Simulation summary

Q: What does PBEsol ΔSCF on r2SCAN+rVV10 geometries give for a Si atom (in Cl4HOSi2; bonded to O, Cl and Si, and to O of the surface) of the adsorbed product of the step O-Si(SiCl3)Cl2* + H2O → O-Si(SiCl3)Cl(OH)* + HCl (earlier: Si2Cl6 binds at O-H and loses Cl as HCl; SiCl3 = trichlorosilyl) on am-SiO<sub>2</sub> with a surface OH concentration of 4.1 per nm² (surface coverage 0.69 nm⁻²) (remark: not checked against measurements; one small patch, and a learned potential made the glass; the surface is metastable, as it has a lower form; the product may have lower forms)?
A: The Si 2p3/2 binding energy shift relative to Si bonded to 3 Cl and Si in gas-phase Si<sub>2</sub>Cl<sub>6</sub> is -1.16 eV.

Q: What does LAK on r2SCAN geometries give for an In atom (bonded to 6 O; 3.07 Å from the defect) at interstitial H (charge -1; as a hydroxyl; nearest metals Ga at 2.5 Å, In at 2.6 Å, Zn at 2.8 Å, Zn at 2.9 Å and In at 3.1 Å) in InGaZnO<sub>4</sub> (amorphous) (remark: such values missed their lab check, which had only other elements; a learned potential made the glass; it may ionize in a larger cell; metals trap two of the electrons, and in HSE06 such forms are almost never as stable as charge +1)?
A: The ¹¹⁵In nuclear quadrupole coupling constant (C_Q) is 108 MHz.